Relaxed structures from a DFT study of Al(C2H5)2 adsorbed on Al/Cu-terminated θ-CuAl2(101)

They can include metastable forms and reference structures, such as a clean host or a free molecule. Learned potentials proposed many of the starting structures, and made any amorphous part.

A slab (Al49C4Cu24H10), relaxed in rev-vdW-DF2 with the first 30 atoms held:
87
Lattice="12.0884 0 0 -3.0221 11.6434 0 0 0 25" pbc="T T F"
Al 3.979 2.763 6
Al 10.023 2.763 6
Al 0.957 6.644 6
Al 7.001 6.644 6
Al -2.065 10.525 6
Al 3.979 10.525 6
Cu 0 1.254 6.348
Cu 6.044 1.254 6.348
Cu 3.022 5.135 6.348
Cu 9.066 5.135 6.348
Cu 0 9.016 6.348
Cu 6.044 9.016 6.348
Al 0.957 3.626 6.696
Al 7.001 3.626 6.696
Al 3.979 7.507 6.696
Al 10.023 7.507 6.696
Al 0.957 11.388 6.696
Al 7.001 11.388 6.696
Al 2.065 1.235 7.896
Al 8.11 1.235 7.896
Al -0.957 5.116 7.896
Al 5.088 5.116 7.896
Al 2.065 8.997 7.896
Al 8.11 8.997 7.896
Cu 3.022 3.607 8.244
Cu 9.066 3.607 8.244
Cu 0 7.488 8.244
Cu 6.044 7.488 8.244
Cu 3.022 11.369 8.244
Cu 9.066 11.369 8.244
Al 5.064 2.08 8.589
Al 11.11 2.075 8.58
Al 2.045 5.964 8.581
Al 8.105 5.971 8.602
Al -0.971 9.842 8.591
Al 5.072 9.845 8.589
Al 0.959 3.564 9.744
Al 7.005 3.563 9.748
Al 3.991 7.446 9.744
Al 10.055 7.454 9.78
Al 0.965 11.33 9.764
Al 7.016 11.318 9.759
Cu 9.042 2.035 10.145
Cu -0.02 5.924 10.139
Cu 6.035 5.919 10.143
Cu 3.006 9.8 10.146
Cu 3.003 2.048 10.156
Cu 9.056 9.797 10.152
Al 0.978 0.479 10.505
Al 7.001 0.481 10.504
Al 4 4.368 10.502
Al 10.034 4.364 10.487
Al 7.021 8.244 10.502
Al 0.958 8.25 10.517
Al 11.086 1.983 11.591
Al 2.041 5.878 11.589
Al 5.046 9.743 11.646
Al -0.994 9.762 11.642
Al 5.039 1.987 11.657
Al 8.051 5.858 11.67
Cu 3.043 0.426 12.047
Cu 9.085 0.41 12.021
Cu 0.04 4.303 12.024
Cu 6.062 4.297 12.031
Cu 3.047 8.183 12.027
Cu 9.097 8.174 12.043
Al 1.653 2.501 12.345
Al 7.687 2.496 12.328
Al 4.703 6.408 12.328
Al 1.665 10.276 12.348
Al 7.698 10.255 12.35
Al -1.404 6.323 12.36
Al 0.177 4.92 14.382
H 1.877 6.917 14.473
H 10.756 2.007 14.615
H 9.491 3.245 14.602
H 3.33 4.815 14.683
C 1.594 6.088 15.144
C 10.275 2.787 15.23
C 2.842 5.287 15.555
C -0.807 3.828 15.713
H 3.602 5.919 16.042
H 1.146 6.565 16.037
H 9.763 2.268 16.058
H 2.596 4.474 16.257
H -0.037 3.354 16.351
H 10.782 4.568 16.368

A slab (Al49C4Cu24H10), relaxed in rev-vdW-DF2 with the first 30 atoms held:
87
Lattice="12.0884 0 0 -3.0221 11.6434 0 0 0 25" pbc="T T F"
Al 3.979 2.763 6
Al 10.023 2.763 6
Al 0.957 6.644 6
Al 7.001 6.644 6
Al -2.065 10.525 6
Al 3.979 10.525 6
Cu 0 1.254 6.348
Cu 6.044 1.254 6.348
Cu 3.022 5.135 6.348
Cu 9.066 5.135 6.348
Cu 0 9.016 6.348
Cu 6.044 9.016 6.348
Al 0.957 3.626 6.696
Al 7.001 3.626 6.696
Al 3.979 7.507 6.696
Al 10.023 7.507 6.696
Al 0.957 11.388 6.696
Al 7.001 11.388 6.696
Al 2.065 1.235 7.896
Al 8.11 1.235 7.896
Al -0.957 5.116 7.896
Al 5.088 5.116 7.896
Al 2.065 8.997 7.896
Al 8.11 8.997 7.896
Cu 3.022 3.607 8.244
Cu 9.066 3.607 8.244
Cu 0 7.488 8.244
Cu 6.044 7.488 8.244
Cu 3.022 11.369 8.244
Cu 9.066 11.369 8.244
Al 5.074 2.08 8.591
Al 11.116 2.082 8.591
Al 2.04 5.954 8.577
Al 8.09 5.962 8.591
Al 5.072 9.849 8.579
Al -0.962 9.851 8.602
Al 3.983 7.444 9.726
Al 0.971 3.556 9.763
Al 7.012 3.565 9.764
Al 10.03 7.443 9.757
Al 0.987 11.335 9.778
Al 7.015 11.328 9.754
Cu 9.053 2.038 10.149
Cu -0.026 5.914 10.141
Cu 3.004 9.808 10.134
Cu 9.057 9.8 10.148
Cu 3.012 2.034 10.152
Cu 6.031 5.926 10.153
Al 0.978 0.481 10.505
Al 7.002 0.492 10.515
Al 4.001 4.358 10.504
Al 10.029 4.364 10.509
Al 0.961 8.246 10.478
Al 7.023 8.247 10.504
Al 5.05 2.001 11.644
Al 11.093 1.984 11.646
Al 2.017 5.859 11.586
Al 5.062 9.763 11.587
Al 8.067 5.869 11.658
Al -1.012 9.738 11.671
Cu 3.057 0.409 12.043
Cu 9.089 0.42 12.034
Cu 0.025 4.298 12.033
Cu 6.068 4.307 12.044
Cu 3.064 8.178 11.985
Cu 9.086 8.177 12.036
Al -1.363 6.385 12.347
Al 4.676 6.383 12.328
Al 7.712 10.275 12.344
Al 1.656 2.493 12.352
Al 7.708 2.512 12.35
Al 1.627 10.202 12.353
Al 2.93 8.538 14.381
H 6.099 8.313 14.575
H 0.781 7.162 14.714
H 2.651 5.417 14.812
H 4.662 10.413 14.801
C 1.682 7.322 15.333
C 4.396 9.483 15.333
C 5.654 8.621 15.539
C 2.31 5.968 15.705
H 5.437 7.697 16.098
H 6.441 9.16 16.093
H 1.596 5.31 16.228
H 1.335 7.84 16.247
H 3.996 9.799 16.315
H 3.185 6.087 16.363

A slab (Al49C4Cu24H10), relaxed in rev-vdW-DF2 with the first 30 atoms held:
87
Lattice="12.0884 0 0 -3.0221 11.6434 0 0 0 25" pbc="T T F"
Al 3.979 2.763 6
Al 10.023 2.763 6
Al 0.957 6.644 6
Al 7.001 6.644 6
Al -2.065 10.525 6
Al 3.979 10.525 6
Cu 0 1.254 6.348
Cu 6.044 1.254 6.348
Cu 3.022 5.135 6.348
Cu 9.066 5.135 6.348
Cu 0 9.016 6.348
Cu 6.044 9.016 6.348
Al 0.957 3.626 6.696
Al 7.001 3.626 6.696
Al 3.979 7.507 6.696
Al 10.023 7.507 6.696
Al 0.957 11.388 6.696
Al 7.001 11.388 6.696
Al 2.065 1.235 7.896
Al 8.11 1.235 7.896
Al -0.957 5.116 7.896
Al 5.088 5.116 7.896
Al 2.065 8.997 7.896
Al 8.11 8.997 7.896
Cu 3.022 3.607 8.244
Cu 9.066 3.607 8.244
Cu 0 7.488 8.244
Cu 6.044 7.488 8.244
Cu 3.022 11.369 8.244
Cu 9.066 11.369 8.244
Al 5.074 2.083 8.589
Al 11.116 2.078 8.591
Al 2.042 5.961 8.588
Al 8.089 5.958 8.58
Al -0.976 9.846 8.581
Al 5.083 9.852 8.603
Al 3.982 7.444 9.748
Al 10.026 7.447 9.749
Al 0.972 11.326 9.747
Al 0.963 3.57 9.758
Al 7.017 3.556 9.759
Al 7.033 11.333 9.783
Cu 3.008 2.038 10.142
Cu 6.02 5.917 10.144
Cu 3.012 9.8 10.146
Cu 9.046 9.805 10.139
Cu 9.056 2.033 10.153
Cu -0.018 5.93 10.156
Al 0.957 0.491 10.516
Al 7.024 0.479 10.505
Al 3.98 4.363 10.502
Al 10.045 4.359 10.505
Al 0.974 8.25 10.504
Al 7.011 8.246 10.486
Al 5.049 1.983 11.643
Al 11.096 2.002 11.642
Al 8.065 5.864 11.587
Al -0.983 9.765 11.59
Al 2.016 5.867 11.656
Al 5.03 9.737 11.671
Cu 3.049 0.424 12.021
Cu 9.104 0.409 12.046
Cu 0.021 4.308 12.046
Cu 6.064 4.292 12.02
Cu 3.037 8.177 12.033
Cu 9.104 8.186 12.027
Al 1.677 2.53 12.337
Al 7.7 2.492 12.349
Al -1.369 6.38 12.348
Al 4.664 6.376 12.325
Al 1.671 10.28 12.337
Al 7.661 10.193 12.368
H 0.707 0.195 14.394
Al 9.277 8.688 14.399
H 7.458 5.942 14.543
H -0.564 10.013 14.638
H 6.343 7.313 14.655
C 7.095 6.734 15.22
C -1.511 9.961 15.202
C -2.092 11.375 15.371
C 8.235 7.626 15.707
H 1.628 0.408 15.893
H 9.055 11.371 15.946
H 6.562 6.229 16.043
H -1.251 9.541 16.191
H 8.974 7.03 16.276
H 7.855 8.375 16.43

A slab (Al49C4Cu24H10), relaxed in rev-vdW-DF2 with the first 30 atoms held:
87
Lattice="12.0884 0 0 -3.0221 11.6434 0 0 0 25" pbc="T T F"
Al 3.979 2.763 6
Al 10.023 2.763 6
Al 0.957 6.644 6
Al 7.001 6.644 6
Al -2.065 10.525 6
Al 3.979 10.525 6
Cu 0 1.254 6.348
Cu 6.044 1.254 6.348
Cu 3.022 5.135 6.348
Cu 9.066 5.135 6.348
Cu 0 9.016 6.348
Cu 6.044 9.016 6.348
Al 0.957 3.626 6.696
Al 7.001 3.626 6.696
Al 3.979 7.507 6.696
Al 10.023 7.507 6.696
Al 0.957 11.388 6.696
Al 7.001 11.388 6.696
Al 2.065 1.235 7.896
Al 8.11 1.235 7.896
Al -0.957 5.116 7.896
Al 5.088 5.116 7.896
Al 2.065 8.997 7.896
Al 8.11 8.997 7.896
Cu 3.022 3.607 8.244
Cu 9.066 3.607 8.244
Cu 0 7.488 8.244
Cu 6.044 7.488 8.244
Cu 3.022 11.369 8.244
Cu 9.066 11.369 8.244
Al 5.067 2.077 8.58
Al 11.108 2.08 8.588
Al 2.061 5.971 8.603
Al 8.09 5.965 8.581
Al -0.97 9.845 8.589
Al 5.071 9.84 8.591
Al 0.96 3.563 9.748
Al 7.004 3.566 9.749
Al 10.038 7.445 9.747
Al 4.011 7.452 9.783
Al 0.973 11.318 9.759
Al 7.007 11.332 9.758
Cu 2.998 2.036 10.144
Cu -0.01 5.919 10.146
Cu 6.024 5.923 10.138
Cu 9.052 9.801 10.142
Cu 9.048 2.049 10.156
Cu 3.012 9.796 10.153
Al 0.958 0.482 10.501
Al 7.023 0.478 10.505
Al 3.988 4.365 10.486
Al 10.041 4.368 10.504
Al 0.98 8.242 10.504
Al 7.001 8.254 10.516
Al 5.042 1.983 11.586
Al 8.083 5.884 11.589
Al -0.996 9.745 11.643
Al 5.052 9.764 11.642
Al 11.082 1.986 11.656
Al 2.008 5.856 11.67
Cu 3.042 0.411 12.021
Cu 9.086 0.427 12.046
Cu 0.015 4.296 12.033
Cu 6.082 4.305 12.026
Cu 3.059 8.172 12.046
Cu 9.093 8.187 12.021
Al 1.64 2.495 12.325
Al 7.697 2.499 12.348
Al -1.351 6.399 12.337
Al 1.655 10.255 12.349
Al 7.721 10.292 12.337
Al 4.64 6.313 12.367
Al 6.251 4.813 14.397
H 6.763 7.958 14.4
H 4.407 2.089 14.539
H 3.301 3.468 14.643
H 8.508 6.125 14.634
C 4.045 2.885 15.213
C 7.562 6.075 15.199
C 6.987 7.49 15.374
C 5.189 3.768 15.705
H 7.689 8.163 15.896
H 3.504 2.385 16.033
H 6.048 7.489 15.952
H 7.822 5.65 16.187
H 5.919 3.169 16.282
H 4.81 4.524 16.421

A slab (Al49C4Cu24H10), relaxed in rev-vdW-DF2 with the first 30 atoms held:
87
Lattice="12.0884 0 0 -3.0221 11.6434 0 0 0 25" pbc="T T F"
Al 3.979 2.763 6
Al 10.023 2.763 6
Al 0.957 6.644 6
Al 7.001 6.644 6
Al -2.065 10.525 6
Al 3.979 10.525 6
Cu 0 1.254 6.348
Cu 6.044 1.254 6.348
Cu 3.022 5.135 6.348
Cu 9.066 5.135 6.348
Cu 0 9.016 6.348
Cu 6.044 9.016 6.348
Al 0.957 3.626 6.696
Al 7.001 3.626 6.696
Al 3.979 7.507 6.696
Al 10.023 7.507 6.696
Al 0.957 11.388 6.696
Al 7.001 11.388 6.696
Al 2.065 1.235 7.896
Al 8.11 1.235 7.896
Al -0.957 5.116 7.896
Al 5.088 5.116 7.896
Al 2.065 8.997 7.896
Al 8.11 8.997 7.896
Cu 3.022 3.607 8.244
Cu 9.066 3.607 8.244
Cu 0 7.488 8.244
Cu 6.044 7.488 8.244
Cu 3.022 11.369 8.244
Cu 9.066 11.369 8.244
Al 5.074 2.083 8.589
Al 11.116 2.078 8.591
Al 2.042 5.961 8.588
Al 8.089 5.958 8.58
Al -0.976 9.846 8.581
Al 5.083 9.852 8.602
Al 3.982 7.444 9.748
Al 10.026 7.447 9.749
Al 0.972 11.326 9.747
Al 0.963 3.57 9.758
Al 7.017 3.556 9.759
Al 7.033 11.333 9.783
Cu 3.008 2.039 10.142
Cu 6.02 5.917 10.145
Cu 3.012 9.8 10.146
Cu 9.046 9.805 10.139
Cu 9.056 2.033 10.153
Cu -0.018 5.93 10.156
Al 0.957 0.492 10.516
Al 7.024 0.479 10.505
Al 3.98 4.363 10.502
Al 10.045 4.36 10.505
Al 0.974 8.25 10.504
Al 7.011 8.246 10.486
Al 5.049 1.983 11.643
Al 11.096 2.002 11.642
Al 8.065 5.865 11.587
Al -0.983 9.765 11.59
Al 2.016 5.867 11.656
Al 5.03 9.737 11.671
Cu 3.049 0.424 12.021
Cu 9.104 0.409 12.046
Cu 0.02 4.308 12.046
Cu 6.064 4.292 12.021
Cu 3.037 8.178 12.033
Cu 9.105 8.187 12.028
Al 1.677 2.53 12.337
Al 7.7 2.493 12.349
Al -1.369 6.381 12.348
Al 4.664 6.377 12.325
Al 1.671 10.28 12.337
Al 7.662 10.194 12.367
H 0.693 0.206 14.403
Al 9.275 8.698 14.399
H 7.464 5.949 14.543
H -0.57 10.032 14.634
H 6.342 7.315 14.656
C 7.097 6.74 15.221
C -1.514 9.973 15.201
C -2.102 11.383 15.378
C 8.233 7.636 15.708
H 1.615 0.418 15.901
H 6.567 6.231 16.044
H 9.047 11.373 15.954
H -1.248 9.55 16.188
H 8.973 7.045 16.28
H 7.849 8.386 16.427
